Simulation summary

| Crystal | Space group | Case | Functional | Remark | Result |
|---|---|---|---|---|---|
| Cd2Hg2ZnSe5 | Cm | +0.75% biaxial strain in the (001) plane | PBEsol | - | lowest optical phonon frequency at Γ (imaginary shown as negative) 23.58 1/cm |
| LiSrAs | P-6m2 | - | PBEsol | - | bulk elastic modulus 41 GPa |
| InOSe₂Y | P4/nmm | - | r2SCAN+D3(BJ)-ATM | doubtful | CBM effective mass 2.19 m_e |
| AlAuSSe | P1̄ | - | WC | doubtful: it includes the strain energy of another functional's geometry | formation energy referenced to the C2/c phases of AuAlS₂ and AuAlSe₂ 13.66 meV atom⁻¹ |
| Cu₄MgSc | F4̄3m | - | HSE06 | - | lowest optical phonon frequency at Γ (imaginary shown as negative) 106.4 1/cm |
| Cu₂Ni₄Sb₃Sn₃ | R32 | - | PBEsol | - | longitudinal wave speed c_L in a polycrystal 4.709 km s⁻¹; polycrystalline shear wave velocity 2.544 km s⁻¹; θ_D from elastic constants 327.3 K |
| L12 Co₃Ti | - | (001) in-plane biaxial strain of +0.75% | r2SCAN | doubtful; without LO-TO splitting | ω_max(Γ) 302 1/cm |
| ordered InAs₀.₅P₀.₂₅Sb₀.₂₅ | I4̄ | - | HSE06 | - | computed band gap 0.5 eV |